Calculated properties

[r2SCAN+rVV10] Rb₂ThCl₄F₂ (C2/m, monoclinic): number of electrons in occupied 4p states per Rb atom = 6.0, occupied Rb 4p band centre relative to the VBM = -8.24 eV, number of electrons in occupied 6d states per Th atom = 1.4, occupied Th 6d band centre relative to the VBM = -2.27 eV, number of electrons in occupied 5f states per Th atom = 0.6, occupied Th 5f band centre relative to the VBM = -1.61 eV
[r2SCAN] Ra2PbO4 (I4/mmm): number of electrons in occupied 6s states per Pb atom = 0.9, occupied Pb 6s band centre relative to the VBM = -6.61 eV, number of electrons in occupied 6p states per Pb atom = 0.9, occupied Pb 6p band centre relative to the VBM = -2.99 eV, number of electrons in occupied 2p states per O atom = 5.2, occupied O 2p band centre relative to the VBM = -1.22 eV
[r2SCAN] CoNiAs (Pnma, orthorhombic): number of electrons in occupied 3d states per Co atom = 8.0, occupied Co 3d band center relative to the Fermi level = -1.80 eV, number of electrons in occupied 3d states per Ni atom = 8.9, occupied Ni 3d band center relative to the Fermi level = -1.78 eV, number of electrons in occupied 4s states per As atom = 1.6, occupied As 4s band center relative to the Fermi level = -12.72 eV
[r2SCAN+U] Cs₂RbWF₆ (Fm3̄m, cubic): number of electrons in occupied 5p states per Cs atom = 6.0, occupied Cs 5p band centre relative to the VBM = -8.62 eV, number of electrons in occupied 4p states per Rb atom = 6.0, occupied Rb 4p band centre relative to the VBM = -10.42 eV, number of electrons in occupied 5d states per W atom = 3.8, occupied W 5d band centre relative to the VBM = -2.46 eV
[r2SCAN+rVV10] K3InI4 (Cmmm): number of electrons in occupied 3p states per K atom = 6.0, occupied K 3p band centre relative to the VBM = -13.30 eV, number of electrons in occupied 5s states per In atom = 2.0, occupied In 5s band centre relative to the VBM = -2.49 eV, number of electrons in occupied 5p states per In atom = 1.0, number of electrons in occupied 5p states per I atom = 5.6
[r2SCAN] hexagonal ErPdAl: number of electrons in occupied 5d states per Er atom = 2.1, occupied Er 5d band center relative to the Fermi level = -2.47 eV, number of electrons in occupied 4d states per Pd atom = 9.3, occupied Pd 4d band center relative to the Fermi level = -3.81 eV, number of electrons in occupied 3p states per Al atom = 2.3, occupied Al 3p band center relative to the Fermi level = -2.68 eV
[r2SCAN] Rb₃ZnSn₄ (Pmmn, orthorhombic): number of electrons in occupied 5p states per Sn atom = 3.0, occupied Sn 5p band center relative to the Fermi level = -2.60 eV
[r2SCAN] NbNi₉Ga₂ (P4/mmm, tetragonal): number of electrons in occupied 4d states per Nb atom = 4.4, occupied Nb 4d band center relative to the Fermi level = -3.57 eV, number of electrons in occupied 3d states per Ni atom = 8.8, occupied Ni 3d band center relative to the Fermi level = -2.03 eV, number of electrons in occupied 4s states per Ga atom = 1.3, occupied Ga 4s band center relative to the Fermi level = -7.49 eV
[r2SCAN] Hf4ZrGa (C2/m): number of electrons in occupied 5d states per Hf atom = 3.0, occupied Hf 5d band center relative to the Fermi level = -1.57 eV, number of electrons in occupied 4d states per Zr atom = 3.2, occupied Zr 4d band center relative to the Fermi level = -1.48 eV, number of electrons in occupied 4s states per Ga atom = 1.1, occupied Ga 4s band center relative to the Fermi level = -6.83 eV
[r2SCAN] EuPdPtAl₂ (P4/nmm, tetragonal): number of electrons in occupied 5d states per Pt atom = 9.0, occupied Pt 5d band center relative to the Fermi level = -3.89 eV, number of electrons in occupied 3p states per Al atom = 2.0, occupied Al 3p band center relative to the Fermi level = -3.19 eV
[r2SCAN+rVV10] Rb₂KNaCl₄ (Imma, orthorhombic): number of electrons in occupied 4p states per Rb atom = 6.0, occupied Rb 4p band centre relative to the VBM = -8.28 eV, number of electrons in occupied 3p states per K atom = 6.0, occupied K 3p band centre relative to the VBM = -10.67 eV, number of electrons in occupied 3p states per Cl atom = 5.8, occupied Cl 3p band centre relative to the VBM = -0.47 eV
[r2SCAN] Zr2Se3 (Cc): number of electrons in occupied 4d states per Zr atom = 3.0, number of electrons in occupied 4p states per Se atom = 4.5, occupied Se 4p band center relative to the Fermi level = -4.03 eV
[r2SCAN] Ba₄ZnIn₃ (P4/mmm, tetragonal): number of electrons in occupied 5p states per In atom = 2.6, occupied In 5p band center relative to the Fermi level = -0.98 eV
[r2SCAN+rVV10] C₁₂H₁₀N₂O₃ (P1̄, triclinic): number of electrons in occupied 2p states per N atom = 2.7, occupied N 2p band centre relative to the VBM = -5.23 eV
[r2SCAN] Ca₂Cu₅Au₁₂ (R3̄m, rhombohedral): number of electrons in occupied 3d states per Cu atom = 9.8, occupied Cu 3d band center relative to the Fermi level = -2.55 eV, number of electrons in occupied 5d states per Au atom = 9.8, occupied Au 5d band center relative to the Fermi level = -4.67 eV
[r2SCAN] LaAu8Al4 (I4/mmm): number of electrons in occupied 5d states per La atom = 2.3, occupied La 5d band center relative to the Fermi level = -3.29 eV, number of electrons in occupied 4f states per La atom = 0.2, occupied La 4f band center relative to the Fermi level = -2.97 eV, number of electrons in occupied 5d states per Au atom = 9.6, occupied Au 5d band center relative to the Fermi level = -5.06 eV